First-principles data

PBEsol run on Ta₃WMo₂N₄ (P4mm), neutral Mo vacancy (V_Mo) (5-fold site), 40-atom cell, from the pure elements (remark: doubtful) finished: defect formation enthalpy ΔH_f = 1.0 eV
SevenNet-l3i5 (machine-learned potential) run on ordered HfS₁.₅Se₀.₅, neutral Hf vacancy (V_Hf) (next to 3 S and 3 Se) in a sheet, 36-atom cell, from the pure elements finished: defect formation enthalpy ΔH_f = 7.2 eV
PBEsol run on Sc₅InAl₂ (I4/mcm), neutral Sc vacancy (V_Sc) (12-fold site), 32-atom cell, from the pure elements finished: defect formation enthalpy ΔH_f = 2.1 eV
r2SCAN run on La3Co2Sn7 (P2/m), neutral Sn vacancy (site 1 of 4), 24-atom cell, from the pure elements finished: defect formation enthalpy ΔH_f = 1.0 eV
LDA run on VRuIr6 (P4/mmm), neutral Ir-on-Ru antisite, 32-atom cell, from the pure elements (remark: doubtful: it includes the strain energy of another functional's geometry) finished: defect formation enthalpy ΔH_f = 0.1 eV
r2SCAN run on Sc₃ZnO (Pm3̄m), neutral O vacancy (V_O), 40-atom cell, from the pure elements finished: defect formation enthalpy ΔH_f = 7.5 eV
PBEsol run on Ba₂ScRuO₆ (Fm3̄m), neutral O vacancy (V_O), 30-atom cell, from the pure elements (remark: not the ground state) finished: defect formation enthalpy ΔH_f = 3.8 eV
HSE06 run on Ag6Mo2O7F3Cl (P3m1), neutral F vacancy, 38-atom cell, from the pure elements (remark: doubtful: it includes the strain energy of another functional's geometry) finished: defect formation enthalpy ΔH_f = 5.0 eV
HSE06 run on K₂TeBr₄I₂ (C2/m), neutral K vacancy (V_K), 36-atom cell, from the pure elements (remark: doubtful: it includes the strain energy of another functional's geometry) finished: defect formation enthalpy ΔH_f = 4.5 eV
optB86b-vdW run on Mg₂Pt₉Sb (P4/mmm), neutral Mg vacancy (V_Mg), 24-atom cell, from the pure elements (remark: doubtful: it includes the strain energy of another functional's geometry) finished: defect formation enthalpy ΔH_f = 3.5 eV
PBEsol run on In2GaP2As (Pm), neutral In vacancy (site 1 of 4), 24-atom cell, from the pure elements (remark: doubtful) finished: defect formation enthalpy ΔH_f = 3.8 eV
PBEsol run on Nb₂FeB₂ (P4/mbm), neutral B vacancy (V_B), 30-atom cell, from the pure elements finished: defect formation enthalpy ΔH_f = 2.8 eV
r²SCAN+SOC run on Hf₃Rh₂In₃ (P31m), neutral Hf-on-Rh antisite (Hf_Rh), 48-atom cell, from the pure elements (remark: doubtful: it includes the strain energy of another functional's geometry) finished: defect formation enthalpy ΔH_f = 3.8 eV
HSE06 run on Cu₂HgSnS₂Se₂ (C2), neutral Hg vacancy (V_Hg), 32-atom cell, from the pure elements (remark: doubtful: it includes the strain energy of another functional's geometry) finished: defect formation enthalpy ΔH_f = 2.1 eV
SCAN+rVV10 run on Ga5As3Sb2 (I-4m2), neutral Sb vacancy, 30-atom cell, from the pure elements (remark: doubtful: it includes the strain energy of another functional's geometry) finished: defect formation enthalpy ΔH_f = 2.9 eV
PBEsol run on In₆GaSb₇ (P1), neutral Sb-on-In antisite (Sb_In) (site 6 of 6), 28-atom cell, from the pure elements (remark: doubtful) finished: defect formation enthalpy ΔH_f = 1.3 eV
r²SCAN+SOC run on BeCu₂GeTe₄ (I4̄), neutral F at an interstitial site (Fᵢ), 40-atom cell, from the pure elements (remark: doubtful: it includes the strain energy of another functional's geometry) finished: defect formation enthalpy ΔH_f = -2.9 eV
BEEF-vdW run on Ti₂Pd₉Ge (P4/mmm), neutral Ge vacancy (V_Ge), 48-atom cell, from the pure elements (remark: doubtful: it includes the strain energy of another functional's geometry) finished: defect formation enthalpy ΔH_f = 1.6 eV
r2SCAN run on Zr2Ti2VC5 (R-3m), neutral V-on-Ti antisite, 40-atom cell, from the pure elements finished: defect formation enthalpy ΔH_f = 1.1 eV
HSE06 run on Hf₅C₃Sn₂ (P1̄), neutral Sn-on-Hf antisite (Sn_Hf) (site 2 of 3), 30-atom cell, from the pure elements (remark: doubtful: it includes the strain energy of another functional's geometry) finished: defect formation enthalpy ΔH_f = 4.8 eV
PBEsol run on RhPt (I4₁/amd), neutral Pt vacancy (V_Pt), 32-atom cell, Pt-rich finished: defect formation enthalpy ΔH_f = 1.7 eV
r²SCAN+SOC run on PbSnSe₂ (P1̄), neutral Se vacancy (V_Se) (next to 4 Pb and 2 Sn), 32-atom cell, from the pure elements (remark: doubtful: it includes the strain energy of another functional's geometry) finished: defect formation enthalpy ΔH_f = 2.1 eV
HSE06 run on SrYCuS₃ (Cmcm), neutral Cu vacancy (V_Cu), 36-atom cell, from the pure elements (remark: doubtful: it includes the strain energy of another functional's geometry) finished: defect formation enthalpy ΔH_f = 1.9 eV
r2SCAN run on GdPd₂O₄ (I4₁/a), neutral Gd-on-Pd antisite (Gd_Pd), 28-atom cell, from the pure elements finished: defect formation enthalpy ΔH_f = -6.1 eV
PBEsol run on FrRbMnF6 (F-43m), neutral Rb-on-Fr antisite, 36-atom cell, from the pure elements finished: defect formation enthalpy ΔH_f = -0.2 eV
HSE06 run on Ba₃SbO₆ (R3̄), neutral O vacancy (V_O), 30-atom cell, from the pure elements (remark: doubtful: it includes the strain energy of another functional's geometry) finished: defect formation enthalpy ΔH_f = -2.5 eV
HSE06+D3(BJ) run on HfPt₄S₂Se₈ (P3̄m1), neutral Se vacancy (V_Se) (site 4 of 4), 45-atom cell, from the pure elements (remark: doubtful: it includes the strain energy of another functional's geometry) finished: defect formation enthalpy ΔH_f = 2.4 eV
TPSS run on C15 ScIr₂ (Fd3̄m), neutral Ir-on-Sc antisite (Ir_Sc), 24-atom cell, Ir-rich (remark: doubtful: it includes the strain energy of another functional's geometry) finished: defect formation enthalpy ΔH_f = 1.4 eV
AM05 run on ordered Mg₀.₅Zn₀.₅Se₀.₇₅Te₀.₂₅ (Cm), neutral Zn vacancy (V_Zn) (next to 4 Se), 32-atom cell, from the pure elements (remark: doubtful: it includes the strain energy of another functional's geometry) finished: defect formation enthalpy ΔH_f = 3.3 eV
HSE06 run on Mo₂CrRuN₄ (P3m1), neutral Ru vacancy (V_Ru), 32-atom cell, from the pure elements (remark: doubtful: it includes the strain energy of another functional's geometry) finished: defect formation enthalpy ΔH_f = -2.7 eV
LDA run on ordered TaWS₃.₅Te₀.₅ (P1), neutral W vacancy (V_W) (5-fold site), 24-atom cell, from the pure elements (remark: doubtful: it includes the strain energy of another functional's geometry) finished: defect formation enthalpy ΔH_f = 3.8 eV
HSE06 run on Sc4TeSe3 (Pmmm), neutral Sc vacancy (site 3 of 3), 32-atom cell, from the pure elements (remark: doubtful: it includes the strain energy of another functional's geometry) finished: defect formation enthalpy ΔH_f = -0.1 eV